We ran r2SCAN on Y2NiSn2 (C2/m, monoclinic) (remark: metallic, and in good metals electrons carry most of the heat) and found that its bulk/shear modulus ratio is 1.95, its longitudinal sound velocity is 4.57 km s⁻¹, its transverse acoustic velocity is 2.52 km s⁻¹, its average elastic wave velocity v_m is 2.81 km s⁻¹, its Debye temperature is 293 K and its minimum lattice contribution to the thermal conductivity is 0.66 W/(m K).
We ran r2SCAN on SrZnAl (P-6m2, hexagonal) and found that its volume-normalised absorption cross-section of a small spherical particle in water over 400–700 nm is 30 μm²/μm³ and its volume-normalised absorption cross-section of a small spherical particle in water over 700–1350 nm is 5.7 μm²/μm³.
When C23H45N3O3 (P1) is calculated with r2SCAN+rVV10, the hull distance is 63 meV per atom, the E_coh is 4.39 eV atom⁻¹ and the ρ is 1.21 g cm⁻³.
When InAl3(BO3)4 (R32, rhombohedral) is calculated with r2SCAN shifted to the HSE06 gap, the long-wavelength refractive index is 1.74, the optical dielectric constant is 3.02, the refractive index at a wavelength of 589 nm is 1.76, the long-wavelength birefringence is 0.074, the optical anisotropy Δn (589 nm) is 0.078 and the Abbe's number is 63.
When C14H14O2S2 (P-1, triclinic) is calculated with r2SCAN+rVV10, the elastic stiffness constant C45 is 3.6 GPa, the elastic stiffness constant C46 is 4.1 GPa and the elastic stiffness constant C56 is 5.5 GPa.
We ran r2SCAN on Ti6Si2B (P-62m, hexagonal) (remark: metallic, and in good metals electrons carry most of the heat) and found that its Wiedemann–Franz electronic thermal conductivity at 300 K is 26 W/(m K), its bulk/shear modulus ratio is 1.41, its longitudinal sound velocity is 8.27 km s⁻¹, its transverse acoustic velocity is 5.00 km s⁻¹, its average elastic wave velocity v_m is 5.52 km s⁻¹, its Debye temperature is 673 K and its minimum lattice contribution to the thermal conductivity is 1.7 W/(m K).
We ran r2SCAN+U on MgNi2O4 (I41/amd, tetragonal) and found that its magnetization M is 0.3 μ_B/atom.
We ran r2SCAN on ordered PtSb0.5As0.5 (P3m1, trigonal) and found that its bulk modulus B_0 is 114 GPa.